Computed values

K6MgO4 (#186) by r²SCAN+rVV10 => shear elastic modulus 21 GPa, modulus of elasticity 54 GPa
rubidium perrhenate (#88) by r2SCAN => shear elastic modulus 11 GPa, modulus of elasticity 28 GPa
Sr2Co(BO3)2 (C2/m) by r²SCAN+U => shear elastic modulus 49 GPa, modulus of elasticity 129 GPa
ordered SrSe0.75S0.25 (#166) by r²SCAN+rVV10 => shear elastic modulus 32 GPa, modulus of elasticity 79 GPa
Ca6S8Zr (#225) by r2SCAN => shear elastic modulus 37 GPa, modulus of elasticity 91 GPa
CaCoN2Sr (#12) by r2SCAN => shear elastic modulus 32 GPa, modulus of elasticity 85 GPa
Bi2S6Ta3 (#193) by r2SCAN => shear elastic modulus 29 GPa, modulus of elasticity 76 GPa
BiCu3S4 (#31) by r2SCAN => shear elastic modulus 16 GPa, modulus of elasticity 46 GPa